Q: What does revTPSS give for tetragonal GeSiO4 (I-4, tetragonal) ((110) in-plane biaxial strain of -2.4%)?
A: The electron effective mass m* is 0.53 mₑ.

Q: What does DFT-PBE give for hexagonal Ge3Si3N8 (P-6, hexagonal) (+2.4% biaxial strain in (11-20), no Poisson relaxation)?
A: The energy relative to the unstrained structure is 18.68 meV/atom and the half-trace of the in-plane stress tensor (compression negative) is 10.71 GPa.

Q: What does WC give for tetragonal MnFeNi6 (P4/mmm, tetragonal) (+1.6% biaxial strain in (001), no Poisson relaxation)?
A: The D(E) averaged from about 0.2 eV below to about 0.2 eV above EF is 0.731 states/eV per atom, the spin polarization near EF is -42.44 % and the largest on-site spin moment is 3.330 Bohr magnetons.

Q: What does DFT (LDA) give for rhombohedral PbSiCSn (R3m, rhombohedral) (at 3 GPa)?
A: The D(E) averaged from about 0.2 eV below to about 0.2 eV above EF is 0.325 states/eV per atom.

Task: estimate the optB88-vdW result for trigonal Sn3SiGe4 (P3m1, trigonal) ((11-20) in-plane biaxial strain of -3.6%).
Answer: energy relative to the unstrained structure 25.94 meV/atom and half-trace of the in-plane stress tensor (compression negative) -4.154 GPa

Task: estimate the DFT-PBE result for monoclinic PbSi2 (C2/m, monoclinic) (remark: doubtful).
Answer: D(E) averaged from about 0.2 eV below to about 0.2 eV above EF 0.081 states/eV per atom

Task: estimate the DFT-PBE result for cubic Mn (Im-3m, cubic).
Answer: D(E) averaged from about 0.2 eV below to about 0.2 eV above EF 2.182 states/eV per atom and mean Fermi velocity ⟨vF⟩ 3.164 10⁵ m/s

Q: What does DFT-PBEsol give for orthorhombic CsCaI2Br (Pmmm, orthorhombic) ((001) in-plane biaxial strain of -2%)?
A: The average high-frequency dielectric constant is 3.603.

Q: What does DFT-PBE give for rhombohedral FeNiO3 (R-3, rhombohedral) (+2% biaxial strain in (10-10), no Poisson relaxation)?
A: The D(E) averaged from about 0.2 eV below to about 0.2 eV above EF is 0.666 states/eV per atom, the largest on-site spin moment is 1.387 Bohr magnetons, the energy relative to the unstrained structure is 9.275 meV/atom and the half-trace of the in-plane stress tensor (compression negative) is 8.109 GPa.

Task: estimate the DFT-PBE result for cubic MgAg6Cl8 (Fm-3m, cubic).
Answer: direction-averaged hole mass mh (harmonic mean) 0.677 mₑ

Task: estimate the DFT-PBEsol result for tetragonal Hf2Nb2CrN5 (I4/mmm, tetragonal) ((001) in-plane biaxial strain of +1.2%).
Answer: mean atomic volume 10.7 Å^3/atom

Q: What does PET-MAD-S 1.6 (machine-learned potential) give for rhombohedral RbTe2Se6 (R-3m, rhombohedral)?
A: The mean atomic volume is 34.9 Å^3/atom.